Simulation summary

compound, symmetry, case, functional, remark, result
InGa5P3As3, P3m1, -, PBEsol, -, "wavenumber of the lowest-lying optical phonon at the Brillouin zone centre (negative if imaginary) 33.84 cm⁻¹; κl,avg (300 K) 17.89 W/mK; lattice thermal conductivity perpendicular to the c axis at 300 K 21.61 W/mK; lattice thermal conductivity (κxx + κyy + κzz)/3 at 300 K with one isotope per element 18.23 W/mK"
CaPbSO6, P312, -, LDA, -, wavenumber of the lowest-lying optical phonon at the Brillouin zone centre (negative if imaginary) 54.46 cm⁻¹; average ε∞ 4.368; directionally averaged long-wavelength refractive index 2.090
trigonal AlGa₅P₄As₂, "P3m1, #156", -, HSE06, -, wavenumber of the lowest-lying optical phonon at the Brillouin zone centre (negative if imaginary) 45.33 cm⁻¹
trigonal AlIn₃N₃Sb, "P3m1, #156", -, PET-OMat-S (machine-learned potential), -, wavenumber of the lowest-lying optical phonon at the Brillouin zone centre (negative if imaginary) 43.59 cm⁻¹
D019 Ir₃Mo, -, -1.2% (11-20) biaxial strain, r2SCAN, -, wavenumber of the lowest-lying optical phonon at the Brillouin zone centre (negative if imaginary) 102.3 cm⁻¹
orthorhombic WV₂HfN₄, "Pmm2, #25", -, SevenNet-0 (machine-learned potential), doubtful: it relaxed to a cell whose proportions differ from the given one's by over 8%, wavenumber of the lowest-lying optical phonon at the Brillouin zone centre (negative if imaginary) -109.7 cm⁻¹
trigonal Sn₂PtS₃Se₃, "P3m1, #156", -, rVV10, -, wavenumber of the lowest-lying optical phonon at the Brillouin zone centre (negative if imaginary) 24.63 cm⁻¹
CsLiZrF6, P312, -, r2SCAN, -, wavenumber of the lowest-lying optical phonon at the Brillouin zone centre (negative if imaginary) 47.97 cm⁻¹; average ε∞ 1.991; directionally averaged long-wavelength refractive index 1.411; signed birefringence (nε − nω) -0.002